Calculations on a hydrogen interstitial in wurtzite ZnO (with the pure elements as reservoirs) with rev-vdW-DF2 with HSE06 band edges (remark: not checked against measurements) yield a formation energy (EF = Eg/2) of -0.20 eV and a stable charge state q at midgap EF of 1 e. With hybrid DFT (HSE06), we obtain for a manganese-for-germanium substitution in zinc-blende Ge₀.₅Si₀.₅ (with the pure elements as reservoirs) (remark: a hybrid suits this metal reservoir poorly; not checked against measurements) a formation energy (EF = Eg/2) of 1.66 eV, a stable charge state q at midgap EF of -1 e, a ΔEf(q = 0) with the Fermi energy at the VBM of 1.75 eV, a ΔEf(q = -1) with the Fermi energy at the VBM of 2.21 eV and a ΔEf(q = -2) with the Fermi energy at the VBM of 3.07 eV. Calculations on a gallium-for-silicon substitution in Si₂CN₄ (Aea2, #41) (with the pure elements as reservoirs) with hybrid DFT (HSE06) (remark: not checked against measurements) yield a formation energy (EF = Eg/2) of 1.97 eV, a stable charge state q at midgap EF of -1 e, a ΔEf(q = 0) with the Fermi energy at the VBM of 4.25 eV and a ΔEf(q = -1) with the Fermi energy at the VBM of 4.87 eV. With rev-vdW-DF2 with HSE06 band edges, we obtain for a silicon-for-boron substitution in Al₇BN₈ (Cm, #8) (an ordered alloy, with the pure elements as reservoirs) (remark: not checked against measurements) a formation energy (EF = Eg/2) of -1.59 eV and a stable charge state q at midgap EF of 1 e. Calculations on a palladium-for-silicon substitution in alpha-quartz SiO₂ (P3₂21, #154) (with the pure elements as reservoirs) with r²SCAN with HSE06 band edges (remark: not converged with the cell's size; not checked against measurements) yield a formation energy (EF = Eg/2) of 10.88 eV and a stable charge state q at midgap EF of -1 e. Calculations on substitutional silver in Si-I (with the pure elements as reservoirs) with rev-vdW-DF2 with HSE06 band edges (remark: not checked against measurements) yield a formation energy (EF = Eg/2) of 2.53 eV and a stable charge state q at midgap EF of 0.00 e. With rev-vdW-DF2 with HSE06 band edges, we obtain for a hafnium-for-tantalum substitution in B-Ta₂O₅ (with the pure elements as reservoirs) (remark: not checked against measurements) a formation energy (EF = Eg/2) of -0.44 eV and a stable charge state q at midgap EF of -1 e. Calculations on a copper-for-beryllium substitution in wurtzite BeO (with the pure elements as reservoirs) with rev-vdW-DF2 with HSE06 band edges (remark: not checked against measurements) yield a formation energy (EF = Eg/2) of 5.73 eV and a stable charge state q at midgap EF of -1 e. Calculations on a zirconium-for-silicon substitution in 3C-SiC (with the pure elements as reservoirs) with rev-vdW-DF2 with HSE06 band edges (remark: not checked against measurements) yield a formation energy (EF = Eg/2) of 2.29 eV and a stable charge state q at midgap EF of 0.00 e. With rev-vdW-DF2 with HSE06 band edges, we obtain for a rhodium-for-indium substitution in zinc-blende InP (F4̄3m, #216) (with the pure elements as reservoirs) (remark: not checked against measurements) a formation energy (EF = Eg/2) of 1.38 eV and a stable charge state q at midgap EF of 0.00 e. With hybrid DFT (HSE06), we obtain for Se on O's site in Si2ON2 (Cmc21) (with the pure elements as reservoirs) (remark: not checked against measurements) a formation energy (EF = Eg/2) of 4.95 eV, a stable charge state q at midgap EF of 0.00 e, a ΔEf(q = +1) with the Fermi energy at the VBM of 4.28 eV and a ΔEf(q = 0) with the Fermi energy at the VBM of 4.95 eV. Calculations on an arsenic interstitial in monoclinic HfO₂ (with the pure elements as reservoirs) with hybrid DFT (HSE06) (remark: a lower state may be missing; not checked against measurements) yield a formation energy (EF = Eg/2) of 4.85 eV, a stable charge state q at midgap EF of 3 e, a ΔEf(q = +3) with the Fermi energy at the VBM of -3.67 eV, a ΔEf(q = +1) with the Fermi energy at the VBM of 2.36 eV, a ΔEf(q = -1) with the Fermi energy at the VBM of 10.71 eV and a ΔEf(q = -3) with the Fermi energy at the VBM of 19.52 eV. Calculations on a lithium-for-gallium substitution in wurtzite GaN (with the pure elements as reservoirs) with r²SCAN with HSE06 band edges (remark: not checked against measurements) yield a formation energy (EF = Eg/2) of 2.90 eV and a stable charge state q at midgap EF of -2 e. With hybrid DFT (HSE06), we obtain for Er on Hf's site in HfZrO4 (Cmmm) (with the pure elements as reservoirs) (remark: a lower state may be missing; a hybrid suits this metal reservoir poorly; the guest's 4f shell is frozen; not checked against measurements) a formation energy (EF = Eg/2) of 1.04 eV, a stable charge state q at midgap EF of -1 e, a ΔEf(q = +1) with the Fermi energy at the VBM of 3.06 eV, a ΔEf(q = 0) with the Fermi energy at the VBM of 3.36 eV and a ΔEf(q = -1) with the Fermi energy at the VBM of 3.70 eV. Calculations on a nitrogen interstitial in polar orthorhombic ZrO₂ (with the pure elements as reservoirs) with hybrid DFT (HSE06) (remark: a lower state may be missing; not checked against measurements) yield a formation energy (EF = Eg/2) of 4.57 eV, a stable charge state q at midgap EF of 0.00 e, a ΔEf(q = +3) with the Fermi energy at the VBM of -0.94 eV, a ΔEf(q = +1) with the Fermi energy at the VBM of 2.30 eV, a ΔEf(q = 0) with the Fermi energy at the VBM of 4.57 eV and a ΔEf(q = -1) with the Fermi energy at the VBM of 7.41 eV. With rev-vdW-DF2 with HSE06 band edges, we obtain for Na on Ti's site in cubic SrTiO3 (Pm-3m) (with the pure elements as reservoirs) (remark: not checked against measurements) a formation energy (EF = Eg/2) of 7.77 eV and a stable charge state q at midgap EF of -3 e.